DFT results

rupture of the Si–N linkage of Si(NHSiH3)(NH2)2–NH2 (a molecular model of silicon nitride) on reaction with the F⁻ ion in water, plus 3 explicit H2O, etchant conc. 1 M, proceeding associatively by ωB97M-V/SMD//B3LYP-D4 (remark: this method missed its lab check) => Gibbs free energy of the product complex relative to the separated reactants at 25 °C -6.4 kJ mol⁻¹
HF2⁻-induced Si–Si cleavage of Si(OH)3-SiH2OH in water (cluster model for Si), plus 3 explicit H2O, etchant conc. 1 M, proceeding associatively by ωB97M-V/SMD//B3LYP-D4 (remark: this method missed its lab check) => Gibbs free energy of the product complex relative to the separated reactants at 25 °C -132.8 kJ mol⁻¹
aqueous cleavage of the Si-O bond of Si(OPO(OH)2)(OSiH3)2-OSiH3 (a cluster model of SiO2) by HF, plus 3 explicit H2O, etchant conc. 1 M, proceeding associatively by ωB97M-V/C-PCM//B3LYP-D4 (remark: this method missed its lab check) => Gibbs free energy of the product complex relative to the separated reactants at 25 °C -10.1 kJ mol⁻¹
the aqueous cleavage of the B-O bond of B(OH)2-OSi(OH)3 (a cluster model of borosilicate glass) by water (helped by H2PO4⁻), 3 further explicit waters, etchant at 1 mol/L, associative path by r2SCAN-D4/SMD//B3LYP-D4 (remark: this method missed its lab check) => Gibbs free energy of the product complex relative to the separated reactants at 25 °C -9.6 kJ mol⁻¹
wet-etch step in which HF in water breaks the Si-O bond of Si(OH)3-OGe(OH)3 (cluster model of the oxide formed on SiGe), plus 3 explicit H2O, etchant conc. 1 M, proceeding associatively by PBE0-D3(BJ)/SMD//B3LYP-D4 (remark: this method missed its lab check) => Gibbs free energy of the product complex relative to the separated reactants at 25 °C -5.8 kJ mol⁻¹
joint attack of HF and H3O⁺ on Si(OH)3-OAl(OH)2(H2O) (a cluster representing aluminum silicate) that breaks the Si–O bond in water, with 3 extra water molecules treated explicitly, 1 mol L⁻¹ preassembled etchant, via an associative pathway by LC-ωPBE-D3(BJ)/SMD//B3LYP-D4 (remark: this method missed its lab check; includes the metal's uptake of water; the metal may hold too few waters; forms with a further bridge, which can be much lower, were left out) => Gibbs free energy of the product complex relative to the separated reactants at 25 °C -25.8 kJ mol⁻¹
hydrolysis of the Si–Ge bond in the SiGe cluster model Si(GeH3)2(OH)-GeH3 by H2O in aqueous solution, neat H₂O, associative path, 3 added explicit H₂O by ωB97M-V/SMD//B3LYP-D4 (remark: this method missed its lab check) => Gibbs free energy of the product complex relative to the separated reactants at 25 °C -60.7 kJ mol⁻¹
aqueous reaction of H2O2 with GeF3-GeH3 (a model cluster for germanium) that oxidizes the Ge–Ge bond, reactants plus 3 explicit H2O, etchant conc. 1 M, multistep oxidative route by LC-ωPBE-D3(BJ)/SMD//B3LYP-D4 (remark: this method missed its lab check) => Gibbs free energy of the product complex relative to the separated reactants at 25 °C -368.1 kJ mol⁻¹